formula & symmetry & method & result & experimental value \\
\hline
Hf6O & R-3, #148 & DFT (r2SCAN) & ρ_calc 13.28 g/cm3; E_hull (compound itself excluded from the hull) -23 meV per atom; cohesive energy per atom 6.73 eV/atom; density of states at the Fermi level 0.26 per eV per atom & - \\
AuIrTe4 & P2/m, #10 & r²SCAN+rVV10 & ρ_calc 9.38 g/cm3; E_hull (compound itself excluded from the hull) -24 meV per atom; cohesive energy per atom 3.81 eV/atom; density of states at the Fermi level 0.14 per eV per atom & - \\
La3Ga11 & Immm, #71 & r²SCAN+rVV10 & ρ_calc 6.90 g/cm3; E_hull (compound itself excluded from the hull) 29 meV per atom; cohesive energy per atom 3.86 eV/atom; density of states at the Fermi level 0.27 per eV per atom & - \\
Sb3O3S & R-3, #148 & DFT (r2SCAN) & ρ_calc 5.47 g/cm3; E_hull (compound itself excluded from the hull) 177 meV per atom; cohesive energy per atom 3.63 eV/atom; density of states at the Fermi level 0.24 per eV per atom & - \\
BaRu2O6 & P-31m, #162 & DFT (r2SCAN) & ρ_calc 5.38 g/cm3; E_hull (compound itself excluded from the hull) -34 meV per atom; cohesive energy per atom 5.19 eV/atom & - \\
chalcopyrite AISe & I-42d, #122 & DFT (r2SCAN) & ρ_calc 5.63 g/cm3; E_hull (compound itself excluded from the hull) -34 meV per atom; cohesive energy per atom 3.12 eV/atom & density 5.8 g/cm³ (chalcopyrite), cohesive energy 3.122 eV per atom (heat of atomization) \\
CoTi4S8 & C2/m, #12 & DFT (r2SCAN) & ρ_calc 3.66 g/cm3; E_hull (compound itself excluded from the hull) -5 meV per atom; cohesive energy per atom 5.04 eV/atom; density of states at the Fermi level 0.30 per eV per atom & - \\
Cd2ZnTe2Se & I-4m2 & r²SCAN+rVV10 & ρ_calc 5.70 g/cm3; E_hull (compound itself excluded from the hull) 41 meV per atom; cohesive energy per atom 2.59 eV/atom & - \\
Cu3Se2 & P-421m, #113 & DFT (r2SCAN) & ρ_calc 6.68 g/cm3; E_hull (compound itself excluded from the hull) -29 meV per atom; cohesive energy per atom 3.54 eV/atom; density of states at the Fermi level 0.77 per eV per atom & density 6.604 g/cm³ (umangite, tetragonal, 298 K, natural mineral) \\
Co(IO3)2 & P21 & r²SCAN+U & ρ_calc 5.09 g/cm3; E_hull (compound itself excluded from the hull) -60 meV per atom & Co(IO3)2 (P6322): density 5.008 g/cm³ \\
trirutile cobalt(II) tantalate & - & r²SCAN+U & ρ_calc 8.31 g/cm3; E_hull (compound itself excluded from the hull) -42 meV per atom & - \\
normal spinel magnesium indate & - & DFT (r2SCAN) & ρ_calc 5.90 g/cm3; E_hull (compound itself excluded from the hull) 39 meV per atom; cohesive energy per atom 4.69 eV/atom & - \\
Mg4Rh7As6 & Im-3m, #229 & DFT (r2SCAN) & ρ_calc 7.96 g/cm3; E_hull (compound itself excluded from the hull) -72 meV per atom; cohesive energy per atom 4.36 eV/atom; density of states at the Fermi level 0.33 per eV per atom & - \\
Sr2PBr & R-3m & r²SCAN+rVV10 & ρ_calc 3.79 g/cm3; E_hull (compound itself excluded from the hull) -57 meV per atom; cohesive energy per atom 4.06 eV/atom & - \\
lithiotantite (LiTa3O8) & - & DFT (r2SCAN) & ρ_calc 8.20 g/cm3; E_hull (compound itself excluded from the hull) -11 meV per atom; cohesive energy per atom 7.06 eV/atom & - \\
MnOsGe & C2/m, #12 & DFT (r2SCAN) & ρ_calc 12.53 g/cm3; E_hull (compound itself excluded from the hull) 77 meV per atom; cohesive energy per atom 5.11 eV/atom; density of states at the Fermi level 0.31 per eV per atom & - \\